Calculated properties

r²SCAN+rVV10 predicts that the reaction Si-O + H2 → Si-H + H-O of one molecule with one Si-O bond in Al2SiO5 (amorphous) (at the bond with the lowest transition state found) (remark: barely checked against measurements; a learned potential made the glass; probably about 0.2 eV too low, to judge by coupled cluster on molecules; the search is unsure in glasses with a metal; the attacked bond doesn't fully break) has a barrier to reaction from the molecule's energetically most favourable state beside the bond of 1.34 eV.

a mean-field microkinetic model on rev-vdW-DF2 (worse than guessing on published processes) gives thermal ALD of Ir on Ir(100) from Ir(EtCp)(cod), then N2H4 (doses: 10 Pa for 2 s then 100 Pa for 10 s, with 5 s purges, cod: 1,5-cyclooctadiene) (remark: this model missed its lab check; the model has no sink for the precursor's carbon, so any that stays limits growth; self-limited growth) a net GPC (Ir, 400 °C) of 1.0 atoms/nm².

r²SCAN on HSE06 geometries gives Mg incorporated on the Ga sublattice neighboring a missing P atom in GaP (charge -3, spin 1/2, about Cs symmetry, nucleus: P with 3 Ga at 2.33 to 2.34 Å and 1 Mg at 2.59 Å, 4.28 Å from the atom with the most spin, mean of 2 alike) (remark: the isotropic part lacks core polarization) an isotropic component of the phosphorus-31 hyperfine tensor of 30.8 MHz and a b(³¹P) (A∥ = a + 2b) of 3.15 MHz.

RPBE on r²SCAN+rVV10 geometries predicts that 1T-TiS2 monolayer, free-standing, with adjacent upper-face and lower-face S vacancies at minimum separation and one Hf atom (remark: the same calculation in r2SCAN+rVV10 missed its lab check; the empty opening is metastable; at its deepest site the atom has taken the place of one Ti, which it pushed off; a lower state that displaces an atom of the sheet isn't counted) has a binding strength at the deepest site, measured from the isolated atom (positive if bound) of 6.47 eV and a most favourable site energy, adatom on the perfect sheet taken as zero of -0.47 eV.

PBEsol ΔSCF on r²SCAN+rVV10 geometries gives an N atom (in C6H18N3Sn; bonded to 2 C and Sn) of the adsorbed product of the step Sn(NMe2)4 → Sn(NMe2)3* + NMe2* on bare monoclinic HfO2(-111) (coverage 0.76 per nm²) (remark: not checked against measurements; the product may have lower forms) a XPS chemical shift of N 1s relative to nitrogen bonded to 2 C and Sn in gaseous tetrakis(dimethylamino)tin of 0.02 eV.

rev-vdW-DF2//r²SCAN+rVV10 predicts that the reaction Ta-O-H* + TiCl4 → Ta-O-TiCl3* + HCl (next cycle's ligand exchange; following O-H* + TaCl5 → O-TaCl4* + HCl and then O-TaCl4* + H2O → O-TaCl3(OH)* + HCl and then O-TaCl3(OH)* + H2O → O-TaCl2(OH)2* + HCl and then O-TaCl2(OH)2* + H2O → O-TaCl(OH)3* + HCl and then O-TaCl(OH)3* + H2O → O-Ta(OH)4* + HCl; the grafted Ta is bonded to one O and one OH of the surface) on α-cristobalite SiO2(101) slab with 4.9 single Si–OH groups per square nanometer of surface (1.63 nm² cell) (remark: not checked against measurements) has a reactant adsorption energy (negative if bound) of -1.17 eV, a ΔE_rxn (separated reactants → separated products) of -0.59 eV, a reaction energy from isolated reactants to adsorbed products (before desorption) of -0.59 eV and an energy required to desorb the gaseous product of 0.00 eV.

PBE0-D3(BJ)/SMD//B3LYP-D4 predicts that the Si-O bond-breaking step in the wet etch of Si(CH3)(OH)2-OSi(OH)3 (cluster model of an organosilicate low-k dielectric) by aqueous HF2⁻ with NH4⁺ (3 further explicit waters, etchant at 1 mol/L, its parts already together, associative path) (remark: this method missed its lab check; the change with temperature is unreliable) has a lg(k/s⁻¹) per bond from Eyring theory at 80 °C and c(preassociated etchant) = 1 mol/L of 3.0.

r²SCAN ΔSCF on r²SCAN+rVV10 geometries gives an O atom (in O3Ru; bonded to Ru, and to Si of the surface) of reacted RuO4 (split into O2Ru (on Ge and Si), O (on Si) and O (on Ge and Si)) on dimerized (100) face of Si0.5Ge0.5, each dimer carrying OH on its silicon atom and H on its germanium atom, with the OH groups zigzagging from side to side along the row (coverage 0.82 per nm²) (remark: not checked against measurements; one random arrangement of the alloy; other products may be lower; less sure, as electrons probably drifted into a level that the hole pulls down) an O 1s core-level shift (CLS) from the line of O bound to Ru in gas-phase RuO4 of -4.42 eV and an O 1s core-level shift minus its initial-state part, relative to O bonded to Ru in gas-phase RuO4 of -1.58 eV.

r²SCAN+rVV10 gives (Sr, Nb)-codoped t-ZrO2 (P42/nmc) with dopants on 3.12% and 6.25% of cation sites, respectively (stress-free, one quasi-random Zr29Nb2SrO64 cell) (remark: this method missed its lab check) a mean static relative permittivity at constant strain of 42.8, a smallest principal static relative permittivity, strain-clamped of 21.4, an intermediate principal value of the clamped static dielectric tensor of 48.3 and a highest principal static k value at fixed strain of 58.7.

DD-PBE0 on HSE06 geometries gives Cu incorporated on the Zn sublattice neighboring S incorporated on the O sublattice in ZnO (charge +1, spin 1, about Cs symmetry, nucleus: S with 1 Cu at 2.24 Å and 3 Zn at 2.29 Å, part of the defect, 2.24 Å from the atom with the most spin) a quadrupole coupling constant (QCC) eQV_zz/h for sulfur-33 of -24.5 MHz and a Voronoi atomic spin population ρ of 0.375 electrons.

HISS gives Co incorporated on the Ga sublattice in beta-Ga2O3 (on the Ga site with 6 O neighbours at a mean 2.00 Å, net spin 2 μB at charge 0 and 3 μB at charge -1, in a metastable form at charge 0) (remark: a lower electronic state was found; such barriers missed their lab check, and real ones can be far lower) a classical barrier for electron capture at charge state 0 (configuration-coordinate diagram) of 0.43 eV and a Marcus-theory energy barrier to electron capture, initial charge 0 of 0.46 eV.

r²SCAN gives a Zn atom (bonded to 4 O at 1.94 to 2.03 Å) in In-Ga-Zn oxide (amorphous, 10:1:1 metal atomic ratio) (defect-free, quenched sample 5) (remark: such values missed their lab check; a learned potential made the glass) a QCC C_Q for Zn-67 of 19.3 MHz and a quadrupolar asymmetry of 0.73.

r²SCAN predicts that S replacing Si at the (103)[010] STGB in C11b MoSi2 (one solute atom per 0.99 nm²) (remark: not checked against measurements) has a solute binding energy at the most stable site relative to a substitutional site in bulk MoSi2, negative if bound of -0.27 eV.

optB86b-vdW on r²SCAN geometries gives vacancy-assisted Fe migration in HfB2 (space group P6/mmm) (on Hf's site, paired with a vacancy of Hf) (remark: not checked against measurements; may not be converged with the cell's size) a solute–vacancy binding energy (positive = attractive) of -0.04 eV.

DD-PBE0 on HSE06 geometries predicts that Pb on Zr's site in monoclinic ZrO2 (space group P21/c) (charge +1, spin 1/2, about C1 symmetry, nucleus: Zr with 7 O at 2.06 to 2.28 Å, 2.13 Å from the atom with the most spin) has a ⁹¹Zr quadrupole coupling constant C_Q of -22.1 MHz and a Voronoi atomic spin population ρ of -0.007 electrons.

G0W0@ωB97X-D3(BJ)//ωB97X-D3(BJ) predicts that gaseous Ni(CO)(CNMe) (name: carbonyl(methyl isocyanide)nickel) (remark: not checked against measurements) has an ionisation energy of occupied level 13, counted from the highest, degenerate levels grouped of 34.0 eV.

RPBE on rescaled r²SCAN geometries gives an interstitial Cl atom in RhSi (space group Pnma) (most stable site, Cl taken from HCl with release of H2) (remark: not checked against measurements) an E_sol (no ZPE) of 6.02 eV and a solution energy E_sol with r²SCAN ZPE of 6.03 eV.

PBEsol on r²SCAN geometries predicts that the recoil ejection of O from the surface of clean amorphous InGaZnO4 surface (kick along the outward normal to the O atom, which has 1 O-Zn and 2 O-Ga bonds to the surface and lies 0.90 Å below the highest atom, 1.16 nm² cell at 0 K) (remark: not checked against measurements; a learned potential made the glass) has a neutral O removal energy at frozen geometry of 7.61 eV.

r²SCAN+rVV10//rev-vdW-DF2 gives the elementary step NiCl2* → NiCl* + Cl* on NiSi(111) (Ni/Si termination, CH3 precoverage 5.2 nm⁻²) (1.16 nm² cell) (remark: this method puts whole depositions too far uphill; the layer rearranges into a higher form than its reference, and a lower one may exist; it may split as it lands) an energy change of the surface reaction, each species adsorbed on its own of -0.06 eV.

r²SCAN ΔSCF on r²SCAN+rVV10 geometries gives an O atom (bonded to C and Si, and to Mo of the surface; one of 2 alike) of intact adsorbed (3-aminopropyl)triethoxysilane on clean Mo(110) surface (coverage 0.65 per nm²) (remark: not checked against measurements) a core-level O 1s binding-energy shift (relative to O bonded to C and Si in gaseous APTES, after adding the adsorbate-free surface's work function) of 0.39 eV, an initial-state part of the O 1s shift (relative to O bonded to C and Si in gaseous APTES, after adding the adsorbate-free surface's work function) of 2.94 eV and a final-state (screening) part of the O 1s shift (relative to O bonded to C and Si in gaseous APTES, after adding the adsorbate-free surface's work function) of -2.55 eV.

HSE06 on r²SCAN geometries predicts that an O atom (bonded to 1 In and 2 Ga; 2.02 Å from the defect) at interstitial H (charge +1; as a hydroxyl; nearest metals In at 2.5 Å, Ga at 2.7 Å, In at 2.7 Å, In at 2.8 Å and Ga at 2.9 Å) in In-Ga-O in the amorphous phase (In:Ga at. ratio 1:1) (remark: such values missed their lab check; a learned potential made the glass) has a C_Q (e²qQ/h) of ¹⁷O of 4.30 MHz.

HSE gives an adatom of Ti on free-standing monolayer WS2 (2H) under 2% biaxial tension (remark: not checked against measurements) a ΔH_f for q = 0 with hcp Ti as the reservoir of 2.12 eV.

GGA-PBEsol gives a freestanding 3 nm (111) film of Co (space group Fm-3m) (15 atomic layers, 300 K, current along [1-21]) (remark: not checked against measurements) a width-normalized ballistic conductance at ΔE_F = -0.2 eV of 45.0 G₀/nm, a width-normalized ballistic conductance at ΔE_F = -0.1 eV of 47.4 G₀/nm, a width-normalized ballistic conductance at ΔE_F = +0.1 eV of 51.5 G₀/nm and a width-normalized ballistic conductance at ΔE_F = +0.2 eV of 54.5 G₀/nm.

HSE06 on r²SCAN+rVV10 geometries gives the H-MoSTe/MoSe2 heterobilayer with AbA CaC stacking (top layer Te-Mo-S from the bottom up) (sites lettered from the bottom, anions in capitals, strained to a common lattice) (remark: not checked against measurements) a VBM at Γ relative to the vacuum level above of -6.366 eV, a proportion of the valence-band-edge state localised in layer 1 from the bottom of 2 %, a proportion of the valence-band-edge state localised in layer 2 from the bottom of 98 %, a K-valley conduction band edge E_c relative to the vacuum level on the upper side of -5.385 eV, a CBM weight on layer 1 from the bottom of 100 % and a CBM weight on layer 2 from the bottom of 0.00 %.

r²SCAN predicts that a freestanding 1.47 nm (100) film of Cu3Al (space group Pmmn) (with the a axis shorter than b, 7 atomic layers, 300 K, current along [001]) (remark: not checked against measurements) has a width-normalized ballistic conductance at ΔE_F = -0.2 eV of 15.2 G₀/nm, a width-normalized ballistic conductance at ΔE_F = -0.1 eV of 15.5 G₀/nm, a width-normalized ballistic conductance at ΔE_F = +0.1 eV of 17.0 G₀/nm and a width-normalized ballistic conductance at ΔE_F = +0.2 eV of 17.1 G₀/nm.

PBEsol on HSE06 geometries predicts that N on P's site next to a vacancy of In in zinc-blende InP (space group F-43m) (charge -2, spin 1/2, about Cs symmetry, nucleus: P with 3 In at 2.52 to 2.53 Å, 3.99 Å from the atom with the most spin, mean of 2 alike) has a Voronoi atomic spin population ρ of 0.035 electrons.

rev-vdW-DF2 predicts that NH2/Rh(100) has a net Bader charge of the adsorbate of -0.23 e, an adsorbate-induced work function change, one adsorbate per 1.16 nm² of -0.38 eV and an upper end of the adsorbate's harmonic vibrational spectrum of 3437 cm-1.

PBEsol on HSE06 geometries predicts that Nb incorporated on the Ga sublattice in GaN (charge +1, spin 1/2, about C1 symmetry, nucleus: Ga with 4 N at 1.94 to 1.97 Å, 3.29 Å from the atom with the most spin) has a ⁶⁹Ga nuclear quadrupole coupling eQV_zz/h of 9.30 MHz and a Voronoi atomic spin population ρ of 0.014 electrons.

HSE06 on r²SCAN geometries predicts that an O atom (bonded to 1 In and 3 Zn; 2.64 Å from the defect) at interstitial H (charge -1; as H on metal; nearest metals In at 1.8 Å, Zn at 1.9 Å, Zn at 2.1 Å, In at 2.9 Å and In at 2.9 Å) in In-Zn-O in the amorphous phase (In:Zn at. ratio 1:2) (remark: such values missed their lab check; a learned potential made the glass; usually not the lowest form at this charge) has a C_Q (e²qQ/h) of ¹⁷O of 1.00 MHz.

RPBE//rev-vdW-DF2 gives the reaction AlH(N(CH3)3)* → Al(N(CH3)3)* + H* on Al-terminated NiAl(100) a forward activation barrier from the adsorbed reactant of 0.29 eV.

PBEsol ΔSCF on r²SCAN+rVV10 geometries gives an N atom (in C6H18N3Ti; bonded to 2 C and Ti, and to Ge of the surface) of the adsorbed product of the step Ti(NMe2)4 → Ti(NMe2)3* + NMe2* on bare Ge(100) slab with p(2×2) dimer buckling (coverage 0.78 per nm²) (remark: not checked against measurements; the product may have lower forms) a N 1s binding energy shift relative to N bonded to 2 C and Ti in gas-phase TDMAT of 0.95 eV.

transition-state theory on HSE06-D3(BJ)//r²SCAN+rVV10 with a CCSD(T) cluster correction gives the etch step (*N)2(*NH)SiF + HF(g) → (*N)2SiF2···*NH2 (HF adding across the Si-N back bond (to *NH); biaxially strained by +2%) on (0001) face of beta-Si3N4 carrying 6.0 NH2 and 6.0 NH groups per square nanometer (1.56 nm² cell) (remark: r2SCAN+rVV10 missed its lab check on barriers; a higher saddle may lie on the way) a log10 of the forward rate constant (s⁻¹) at 25 °C, starting from the adsorbed reactant of -13.8, a log10 of the forward rate constant (s⁻¹) at 250 °C, starting from the adsorbed reactant of -2.5 and a log10 of the forward rate constant (s⁻¹) at 600 °C, starting from the adsorbed reactant of 3.4.